{"compound": "amorphous hydrogenated silicon carbonitride (a-SiCN:H) containing 39 at.% hydrogen (Si36N22C28H54 model)", "system": "reaction Si-N + HCl → Si-Cl + H-N of one molecule with one Si-N bond, at one 1.77 Å bond picked for a low transition state, with the attacked Si bonded to 1 H, 1 N and 2 C, and the leaving N to 1 H and 2 Si at angles of 114° and 121° to the bond", "method": "r2SCAN+rVV10", "remark": "the glass is a bond-switching model", "ΔE_ZPE (free gas + empty glass → pre-reactive complex) [eV]": 0.04, "zero-point vibrational energy correction to the reaction energy (isolated molecule and bare glass as reactants) [eV]": 0.16}
{"compound": "amorphous phase of GeS2", "system": "reaction Ge-S + H2O → Ge-OH + H-S of one molecule with one Ge-S bond, at one 2.26 Å bond picked as typical, with the attacked Ge bonded to 4 S, and the leaving S to 2 Ge at an angle of 82° to the bond", "method": "r2SCAN+rVV10", "remark": "a learned potential made the glass", "ΔE_ZPE (free gas + empty glass → pre-reactive complex) [eV]": 0.08, "change in zero-point energy from the isolated gas molecule and empty glass to the transition state [eV]": 0.06, "zero-point vibrational energy correction to the reaction energy (isolated molecule and bare glass as reactants) [eV]": 0.02}